h-Al₂Ti (100), 5.9 Å thick film
functional: PBE
remark: doubtful: it includes the strain energy of another functional's geometry
γ_surf: 1.81 J m-2

InCu₂LaO₄ (010) (C2/m), 3.6 Å thick film
functional: LDA
remark: doubtful: it includes the strain energy of another functional's geometry
γ_surf: 0.72 J m-2